DFT results

[r²SCAN] Li4PtN2 (Immm): crystallographic density D_x = 4.57 g/cc, cohesive energy of the solid = 3.48 eV atom⁻¹
[HSE06] Ra2NbMoO6 (Fm-3m): ΔH_f = -2.64 eV atom⁻¹
[r²SCAN] TiTa3C4 (I4/mmm): crystallographic density D_x = 12.19 g/cc, signed distance to the hull of all other phases (positive above) = 0 meV/atom, cohesive energy of the solid = 8.19 eV atom⁻¹, density of states at the Fermi level = 0.30 per eV per atom
[r²SCAN] NiMnTiO4 (Imma): volume = 10.8 A^3/atom
[r²SCAN+D4] N3S3F3 (R-3): volume = 15.2 A^3/atom
[HSE06] Mg2SiS4 (I-42m): computed VBM–CBM gap = 4.76 eV
[PBEsol+DMFT at 600 K] Cr3O4(OH)2 (C2/m), double counting: following, kelvin: 600: proportion of states on the magnetic ions at the poorer edge of the DMFT band gap, defined as 0 if the gap is absent or set by a broad band = 0.0 %, mean long-time local moment on chromium in dynamical mean-field theory = 2.6 Bohr magnetons
[r²SCAN] Sr2LaTaO6 (P21/c): crystallographic density D_x = 6.52 g/cc, signed distance to the hull of all other phases (positive above) = 5 meV/atom, cohesive energy of the solid = 6.62 eV atom⁻¹
[PBE] CsAlSnSe3 (Cmc21): crystallographic density D_x = 4.27 g/cc, signed distance to the hull of all other phases (positive above) = 5 meV/atom, cohesive energy of the solid = 3.41 eV atom⁻¹
[r²SCAN] AcCuS2 (P4/nmm): ΔH_f = -1.56 eV atom⁻¹
[r²SCAN] InGaTe2 (Cm): volume = 34.6 A^3/atom
[r²SCAN+rVV10] Na5AuSb2 (R-3m): magnetization M = 0.00 μB per atom
[PBE] Rh2Te (I4/mmm): magnetization M = 0.00 μB per atom
[HSE06] ZnAl3ZrN5 (P3m1): computed VBM–CBM gap = 1.26 eV
[PBE] K2MgH4 (I4/mmm): crystallographic density D_x = 1.59 g/cc, signed distance to the hull of all other phases (positive above) = -13 meV/atom, cohesive energy of the solid = 2.01 eV atom⁻¹
[PBE] V2CrReB4 (Pmm2): ΔH_f = -0.63 eV atom⁻¹